Calculated properties

monoclinic LiErO2, neutral Li vacancy (VLi), under lithium-rich conditions
functional: DFT (r2SCAN)
defect formation energy: 4.3 eV

alpha-SrSiO3 (C2/c), Al on Si's site, site 8f at 0.12 0.46 0.25
functional: hybrid DFT (HSE06)
remark: further charges may be stable
transition level above valence band (0/-1): 1.24 eV
transition level below conduction band (0/-1): 5.18 eV

tetragonal HgCdTe2 (P-4m2, #115), antisite Hg on the Cd sublattice (HgCd), in the growth limit that most favours this defect
functional: r2SCAN+rVV10 with HSE06 band edges
formation energy with Fermi level at valence band top (charge +2): 0.67 eV
formation energy with Fermi level at valence band top (charge 0): -0.01 eV

KTlO (C2/m), (001) surface, ending in Tl over O
functional: DFT (r2SCAN)
calculated gap at face: 1.50 eV

wurtsalt ZnZrN2 (P3m1, #156), Co dopant on a Zr site (CoZr)
functional: r2SCAN with HSE06 band edges
unpaired electrons (charge +2): 3
unpaired electrons (charge -2): 3
unpaired electrons (charge -3): 2

Pd2Te3 (P-3m1), (0001) surface, ending in Te over Pd and Te
functional: r2SCAN+rVV10
mean surface energy: 0.40 J/m²
cleavage energy: 49.4 meV/Å²
mean tensile surface stress averaged over directions: 0.8 N/m

rhombohedral barium orthoarsenate (R-3m, #166), N dopant on an O site (NO), 18h site at (0.16, 0.84, 0.57)
functional: r2SCAN with HSE06 band edges
emission width at 300 K (electron capture at charge 0): 0.65 eV

rhombohedral La2Ga2Te (R-3m, #166), (0001)-oriented surface, top layer a half-occupied layer of Te, then La
functional: r2SCAN+rVV10
outer atoms move out from slab middle (Te): -0.06 Å

Cu3Cr4(PO4)6 (P-1), (001) surface, ending in half a plane of O over Cr, from the bulk band edges
functional: hybrid DFT (HSE06)
ionization potential: 7.5 eV

BeCdSi2As4 (I-4), (110) surface, ending in CdSiAs2 over As, from the bulk band edges
functional: hybrid DFT (HSE06)
electron affinity: 3.5 eV

(Sc0.25In0.75)2Si2O7 (C2/m, #12), random mixed crystal
functional: hybrid DFT (HSE06)
calculated band gap: 5.1 eV

Bi2(SO4)3 (C2/c)
functional: DFT (r2SCAN)
nearest neighbours (S–O): 1.46 Å
nearest neighbours (Bi–O): 2.29 Å

(Co0.25Ni0.75)2MnGa (Fm-3m, #225), random mixed crystal
functional: DFT (r2SCAN)
energy of formation: -0.4 eV per atom

monoclinic Ni(BF4)F (C2/c, #15), (010)-oriented surface, top layer 2 F, then B
functional: r2SCAN+U
moment within spheres of topmost atoms (Ni): 1.72 μB

monoclinic InTa(PO4)2(SO4) (Cc, #9), Ti dopant on a Ta site (TiTa)
functional: hybrid DFT (HSE06)
remark: further charges may be stable
transition level above valence band (0/-1): 0.87 eV
transition level below conduction band (0/-1): 4.17 eV
transition level above valence band (-1/-2): 4.35 eV
transition level below conduction band (-1/-2): 0.70 eV

rhombohedral Ba4Nb2TeO12 (R3m, #160), Sb dopant on a Te site (SbTe)
functional: r2SCAN with HSE06 band edges
zero phonon line (electron capture at charge 0): 3.27 eV
relaxation energy (electron capture at charge 0): 1.12 eV
mean phonon energy (electron capture at charge 0): 48 meV
lower bound on the Huang Rhys factor (electron capture at charge 0): 23.3
classical barrier to nonradiative capture (electron capture at charge 0): 1.02 eV
emission peak if radiative (electron capture at charge 0): 2.14 eV